Simulation summary

Crystal & Space group & System & Theory & Remark & Result \\
\hline
β-Si$_{3}$N$_{4}$(0001) surface with 6.0 OH and 6.0 NH groups per nm² & - & C atom (in C12H33HfN4; bonded to 3 H and N; C-N 1.48 Å) of reacted Hf(NEtMe)4 (turned into C12H33HfN4 (with H from the slab, on O)), coverage 0.67 per nm² & r²SCAN+rVV10 & the surface is metastable, as it has a lower form; other products may be lower & d(C–H) 1.09 Å; vertical distance above the highest heavy atom of the adsorbate-free surface 1.9 Å \\
the reaction Ru(EtCp)2* + O* → Ru(EtCp)* + cyclo[C(CH2CH3)CHCH(O)CHCH]* on Ru(10-11) & - & - & optB88-vdW//rev-vdW-DF2 & this method puts whole depositions too far uphill & reaction energy with each species adsorbed separately -1.84 eV \\
ordered Mg$_{0.5}$Zn$_{0.5}$O & Pmc2$_{1}$ & As substitutional on Mg (As$_\text{Mg}$), an ordered alloy & G0W0 from r²SCAN + r²SCAN relaxation energies & an unsure finite-size correction; the host's gap may be too narrow; not converged with the cell's size; not checked against measurements & (+/3+) thermodynamic transition level above the valence band edge 2.15 eV \\
AlAs (aluminum arsenide) & F$\bar{4}$3m & recoiling As atom, bonded to 4 Al, 144-atom cell at 0 K, kicked about 3° off [111], 68° from pointing at a bonded neighbour, on a line that passes 2.1 Å from the Al atom 4.2 Å ahead, one trajectory after a recoil of 14.3 eV & r²SCAN molecular dynamics & - & time of maximum potential energy 159.6 fs; PKA displacement at the potential energy maximum 4.66 Å; d$_{min}$(Al–Al) reached in the cell 2.34 Å; d$_{min}$(Al–As) reached in the cell 2.18 Å; d$_{min}$(As–As) reached in the cell 2.16 Å \\
amorphous SiO2 on amorphous InGaZnO4 & - & O vacancy with added S (charge +6; 2.8 Å into the amorphous InGaZnO4 from the interface; nearest its centre are S at 0.0 Å, O at 1.5 Å and O at 1.5 Å) in a stack & PBEsol on HSE06 geometries & atoms' shifts narrowly missed their lab check; one small model of the interface; includes a wider rearrangement of the stack; an unsure alignment; atoms move off their sites; the passivant doesn't stay bonded at the defect & defect-induced initial-state O 1s core-level shift for one atom 3.3 Å from the defect center 0.51 eV; defect-induced initial-state In 3d core-level shift for one atom 3.4 Å from the defect center 0.92 eV; defect-induced initial-state In 3d core-level shift for one atom 3.5 Å from the defect center 1.06 eV; defect-induced initial-state Zn 2p core-level shift for one atom 3.5 Å from the defect center 0.98 eV; defect-induced initial-state O 1s core-level shift for one atom 3.7 Å from the defect center 0.92 eV; defect-induced initial-state O 1s core-level shift for one atom 3.8 Å from the defect center 1.67 eV \\
Pd$_{2}$Si (palladium silicide) & P$\bar{6}$2m & vacancy-assisted Al migration, on Pd's site, paired with a vacancy of Pd & RPBE on r²SCAN geometries & not checked against measurements & E$_{b}$(solute–vacancy), with E$_{b}$ > 0 for attraction 0.09 eV \\
rearranged form of bare β-Ga2O3(010), then modified (O replaced by 2 Cl: 0.7 per nm²) & - & recoil ejection of GaCl from the surface, kick along the outward normal to the group GaCl as a whole with ligands that it shared with its neighbours, which has 3 Ga-O and 1 Cl-Ga bonds to the surface and whose Ga lies 0.93 Å below the highest atom, 1.37 nm² cell at 0 K & PBEsol on r²SCAN geometries & not checked against measurements & energy cost of removing a neutral GaCl group with both fragment and surface held rigid 7.85 eV \\
SiO$_{2}$(101) (α-cristobalite, 4.9 single silanols/nm²) & - & band of the bend of CH bonded to two C and Ru (the 6th highest in wavenumber of 8 such; one mode per cell) at the reacting site after the step Ru(chd)(CO)3 → Ru(chd)(CO)2* + CO (chd = 1,3-cyclohexadiene), 1.6 nm² cell & rev-vdW-DF2 & not checked against measurements; the product may have lower forms & I$_{IR}$ per cell (E ⊥ surface) 0.0 km/mol \\
In-Zn-O in the amorphous phase (In:Zn at. ratio 1:3) & - & O atom (bonded to 3 In and 1 Zn; to 2 In and 2 Zn without the defect; 2.99 Å from the defect) at an O vacancy holding two H (charge 0; as two H on metals; the missing O was bonded to 3 In and 1 Zn; nearest metals In at 1.7 Å, Zn at 2.3 Å, In at 2.4 Å, In at 2.7 Å and In at 3.6 Å) & r²SCAN & such values missed their lab check; a learned potential made the glass & ¹⁷O NMR quadrupolar coupling parameter C_Q 2.69 MHz; EFG asymmetry parameter η 0.73 \\
reaction Ti(CH3)2(Cp)* → Ti(CH3)2* + (Cp)* on Si-terminated TiSi(210) (axes b < c < a) & - & - & rev-vdW-DF2 & this method puts whole depositions too far uphill & reaction energy with each species adsorbed separately 0.46 eV \\
diffusion of the interstitial C along the coincidence interface of Si-terminated CoSi2(111) with Si-terminated 3C-SiC(111) & - & matched at 9:13 surface cells, rotated by 13.9°, SiC strained by 1.5% and 1.5% & RPBE & the same calculation in r2SCAN missed its lab check; an idealized interface; the defect's lowest form includes an antisite, and might come apart; some host atoms leave their sites in the lowest form & segregation energy referenced to the identical defect in bulk CoSi$_{2}$ (negative values favor segregation) -1.95 eV \\
ZrN (zirconium nitride) & Fm$\bar{3}$m & under a constant hydrostatic pressure of 4 GPa, in shear on (110) along [1-10], other stresses relaxed, stress and strain counted from the hydrostatic state & r²SCAN & - & Zr-N bond length (most elongated bond of this type) under a shear strain of 0% 2.282 Å; Zr-N bond length (most elongated bond of this type) under a shear strain of 1.4% 2.298 Å; Zr-N bond length (most elongated bond of this type) under a shear strain of 3.5% 2.324 Å; Zr-N bond length (most elongated bond of this type) under a shear strain of 7% 2.373 Å; Zr-N bond length (most elongated bond of this type) under a shear strain of 10.5% 2.426 Å \\
elementary step cyclo[CH$_{2}$CH$_{2}$CH$_{2}$CH$_{2}$CH$_{2}$CH$_{2}$CH$_{2}$CH]* → cyclo[CH$_{2}$CH$_{2}$CH$_{2}$CH$_{2}$CH$_{2}$CH$_{2}$CHCH]* + H* on the Rh(100) surface & - & - & optB88-vdW//rev-vdW-DF2 & not checked against measurements & reaction energy with each species adsorbed separately -0.51 eV \\
RhSi & Pnma & Cl trapped at a vacancy of Si & RPBE on rescaled r²SCAN geometries & not checked against measurements & log₁₀(N$_{vac}$/N$_{host}$) for a trapped Cl fraction of 0.5 at T = 100 °C -62.4; log₁₀(N$_{vac}$/N$_{host}$) for a trapped Cl fraction of 0.5 at T = 400 °C -34.8; log₁₀(N$_{vac}$/N$_{host}$) for a trapped Cl fraction of 0.5 at T = 800 °C -21.9 \\
shorted FeCAP made of (001)-oriented Pca21 Hf$_{0.5}$Zr$_{0.5}$O$_{2}$ and (111)-oriented, titanium-terminated TiN electrodes & - & 8 cation planes thick, ordered alloy, rock-salt TiN strained to fit the film, abrupt single-domain model, polarization counted from cubic fluorite, with 1/2 O added for each outermost cation at its top interface, at the top electrode & RPBE on r²SCAN+rVV10 geometries & the same calculation in r2SCAN+rVV10 missed its lab check; electrons in the film probably pin an interface's barrier; includes any change in the interface's bonding & Φ$_{n}$(P away from electrode) − Φ$_{n}$(P toward electrode) 0.26 eV \\
Si dangling bond (backed by three N) after O addition, near the interface of Si$_{3}$N$_{4}$ on the polar faces of GaN & - & 1.0 Å into the amorphous Si3N4 from interface 2, the N face, (000-1), of GaN against Si3N4 & HISS & one site in one model; a lower structure may be missing; the passivant also bonds to other atoms; its rebonding leaves an atom further out short of a bond; the same calculation in HSE06 missed its lab check & thermodynamic charge transition level ε(+1/-1) referenced to the GaN valence band maximum 2.24 eV \\